Computed values

ωB97M-V//ωB97X-D3(BJ) run on gaseous MnBr(CO)3, name: bromotricarbonylmanganese finished: electronic energy of the quintet relative to the singlet = 0.20 eV, electronic energy of the triplet relative to the singlet = 0.41 eV
ωB97M-V//ωB97X-D3(BJ) run on gaseous RuOI⁺, singlet, cation of: iodooxoruthenium (remark: a ground state's spin is unsure; spin-contaminated) finished: electronic energy of the quintet relative to the singlet = 0.22 eV
r²SCAN-D4//ωB97X-D3(BJ) run on gaseous CoH2F, name: fluorodihydridocobalt (remark: a ground state's spin is unsure; a species has a lower, rearranged form) finished: electronic energy of the quintet relative to the singlet = 0.05 eV
r²SCAN-D4//ωB97X-D3(BJ) run on gaseous Mo(CO)(NO)⁻, singlet, anion of: carbonyl(nitrosyl)molybdenum finished: electronic energy of the quintet relative to the singlet = 0.20 eV
ωB97M-V//ωB97X-D3(BJ) run on gaseous FeBr2(CO)4, name: dibromotetracarbonyliron finished: electronic energy of the quintet relative to the singlet = 0.68 eV
ωB97M-V//ωB97X-D3(BJ) run on gaseous OsBr4, name: osmium tetrabromide (remark: a ground state's spin is unsure) finished: electronic energy of the quintet relative to the singlet = 0.05 eV, electronic energy of the triplet relative to the singlet = 0.27 eV